Simulation summary

1. beta-Ga2O3 in C2/m, Ge on Ga's site next to Ti on Ga's site, charge +1, spin 1/2, on the Ga site with 4 O at a mean 1.84 Å and the Ga site with 6 O at a mean 2.00 Å, about C1 symmetry, nucleus: Ga with 6 O at 1.93 to 2.07 Å, 3.05 Å from the atom with the most spin: HSE ⁶⁹Ga quadrupolar coupling constant C_Q 7.45 MHz, η_Q 0.74, spin density integrated over the atom's Voronoi cell 0.007 electrons, atomic s spin population ρ_s (PAW sphere) 0.006 electrons, p-orbital spin population in the atom's PAW sphere 0.002 electrons, d-orbital spin population in the atom's PAW sphere 0.001 electrons
2. wurtzite GaN in #186, Fe(Ga)-O(N) pair, charge 0, spin 2, about Cs symmetry, nucleus: Ga with 4 N at 1.91 to 1.96 Å, 3.2 Å from the atom with the most spin, mean of 2 alike: PBEsol on HSE06 geometries ⁶⁹Ga quadrupolar coupling constant C_Q -8.40 MHz, spin density integrated over the atom's Voronoi cell 0.012 electrons